Calculated properties

Task: estimate the r2SCANh result for BeWN2 [P63mc].
Answer: magnetic moment per atom 0.00 μB per atom